First-principles data

When H2 adsorbed on a full inhibitor layer of butylphosphonic acid (bound by BuPO3H2 + OH* → PC4H10O3* + H2O; 4.5 per nm²) on hydroxylated monoclinic ZrO2(-111), with 4.5 bridging OH per nm² (1.33 nm² cell, gas at 10 Pa) is calculated with transition-state theory on r²SCAN+rVV10 (remark: this method missed its lab check on layers' densities and losses; the reference surface relaxed to a lower form), the log10 of the equilibrium fractional coverage by the intact molecule at 250 °C, ignoring reactions is -6.7.
We ran transition-state theory on optB88-vdW//r²SCAN+rVV10 on MoCl5 adsorbed on a full inhibitor layer of butylphosphonic acid (bound by BuPO3H2 → PC4H10O3* + ½ H2; 5.7 per nm²) on Ru(0001) (clean surface) (at a gas pressure of 10 Pa, in a 1.57 nm² simulation cell) (remark: not checked against measurements; each molecule is taken to wait as the bound ion; the adsorbed precursor is ionized, so this holds only at about one per cell; the reference layer relaxed to a lower form; with estimated vibrations) and found that its log10 of the equilibrium fractional coverage by the intact molecule at 400 °C, ignoring reactions is -0.5.
We ran transition-state theory on rev-vdW-DF2//r²SCAN+rVV10 on tricarbonyl(cycloheptatriene)molybdenum adsorbed on H-capped silicon (100)-(2×1) surface, one H on each atom of the dimers (at a gas pressure of 10 Pa, in a 1.18 nm² simulation cell) (remark: not checked against measurements) and found that its log10 of the equilibrium fractional coverage by the intact molecule at 250 °C, ignoring reactions is -9.7.
We ran transition-state theory on rev-vdW-DF2//r²SCAN+rVV10 on TiCl4 adsorbed on a full inhibitor layer of butanethiol (bound by BuSH → C4H9S* + ½ H2; 5.6 per nm²) on bare TiN(100) (1.78 nm² cell, gas at 10 Pa) (remark: not checked against measurements; the reference layer relaxed to a lower form; with estimated vibrations) and found that its log10 of the equilibrium fractional coverage by the intact molecule at 250 °C, ignoring reactions is -9.8.
We ran transition-state theory on r²SCAN+rVV10 on HfCl4 adsorbed on amorphous SiO2 with 4.1 OH per nm² (1.45 nm² cell, gas at 10 Pa) (remark: not checked against measurements; one patch of a glass that a learned potential made; the slab has a lower form) and found that its log10 of the equilibrium fractional coverage by the intact molecule at 250 °C, ignoring reactions is -1.6.
When 1-hexyne adsorbed on Mo(110) (clean surface) (at a gas pressure of 10 Pa, in a 1.12 nm² simulation cell) is calculated with transition-state theory on rev-vdW-DF2//r²SCAN+rVV10 (remark: this method missed its lab check on desorption), the log10 of the equilibrium fractional coverage by the intact molecule at 250 °C, ignoring reactions is 0.0.
We ran transition-state theory on ωB97M-V//r²SCAN+rVV10 on CF3COOH adsorbed on amorphous Al2O3 with 7.2 OH/nm² (at a gas pressure of 10 Pa, in a 1.11 nm² simulation cell) (remark: not checked against measurements; one patch of a glass that a learned potential made; the slab has a lower form) and found that its log10 of the equilibrium fractional coverage by the intact molecule at 250 °C, ignoring reactions is -1.9.
We ran transition-state theory on r²SCAN+rVV10 on (cyclopentadienyl)tris(dimethylamido)hafnium adsorbed on a full inhibitor layer of HCOOH (bound by HCOOH → CHO2* + ½ H2; 6.7 per nm²), less one molecule per cell, on Cu(111) (clean surface) (at a gas pressure of 10 Pa, in a 1.48 nm² simulation cell) (remark: not checked against measurements; the inhibitors move aside, over an unknown barrier; with estimated vibrations) and found that its log10 of the equilibrium fractional coverage by the intact molecule at 250 °C, ignoring reactions is -5.6.
When tetrakis(dimethylamido)hafnium adsorbed on a full inhibitor layer of butylamine (bound by BuNH2 + OH* → C4H10N* + H2O; 4.2 per nm²), less one molecule per cell, on amorphous HfO2 with 6.7 OH/nm² (at a gas pressure of 10 Pa, in a 1.19 nm² simulation cell) is calculated with transition-state theory on optB88-vdW//r²SCAN+rVV10 (remark: not checked against measurements; one patch of a glass that a learned potential made; the adsorbed precursor has a lower state, perhaps behind a barrier; with estimated vibrations), the log10 of the equilibrium fractional coverage by the intact molecule at 250 °C, ignoring reactions is -5.2.
When (cyclopentadienyl)tris(dimethylamido)hafnium adsorbed on a full inhibitor layer of acetic acid (bound by AcOH + NH2* → C2H3O2* + NH3; 4.3 per nm²), less one molecule per cell, on amorphous Si3N4 with 4.3 NH2 and 4.3 NH per nm² (1.16 nm² cell, gas at 10 Pa) is calculated with transition-state theory on r²SCAN+rVV10 (remark: not checked against measurements; one patch of a glass that a learned potential made; the slab has a lower form; with estimated vibrations), the log10 of the equilibrium fractional coverage by the intact molecule at 250 °C, ignoring reactions is -7.1.
We ran transition-state theory on rev-vdW-DF2//r²SCAN+rVV10 on tetraisopropoxohafnium adsorbed on clean (001) surface of C54-TiSi2 (at a gas pressure of 10 Pa, in a 1.57 nm² simulation cell) (remark: not checked against measurements; includes a rearrangement of the surface; the slab has a lower form) and found that its log10 of the equilibrium fractional coverage by the intact molecule at 250 °C, ignoring reactions is 0.0.
We ran transition-state theory on r²SCAN+rVV10 on (tert-butylimido)tris(dimethylamido)tantalum adsorbed on a full inhibitor layer of (dimethylamino)trimethylsilane (bound by SiMe3(NMe2) → SiC5H14N* + ½ H2; 2.0 per nm²) on bare W(110) (1.48 nm² cell, gas at 10 Pa) (remark: not checked against measurements; with estimated vibrations) and found that its log10 of the equilibrium fractional coverage by the intact molecule at 250 °C, ignoring reactions is -9.7.